Am6Mg7H26 in C2/m
functional: DFT (r2SCAN)
nearest-neighbour Mg–H distance: 1.85 Å
nearest-neighbour Am–H distance: 2.31 Å

C16H16ClNO3 in P21
functional: r²SCAN+rVV10
nearest-neighbour C–H distance: 1.08 Å
nearest-neighbour C–N distance: 1.28 Å
nearest-neighbour C–O distance: 1.35 Å
C–C nearest-neighbor distance: 1.39 Å
nearest-neighbour C–Cl distance: 1.74 Å

PdPt4Zn in P-1
functional: DFT (r2SCAN)
nearest-neighbour Pt–Zn distance: 2.67 Å
Pt–Pt nearest-neighbor distance: 2.71 Å
Pd–Pd nearest-neighbor distance: 2.76 Å

PdSeF6 in R-3
functional: DFT (r2SCAN)
nearest-neighbour Se–F distance: 1.94 Å
nearest-neighbour Pd–F distance: 2.17 Å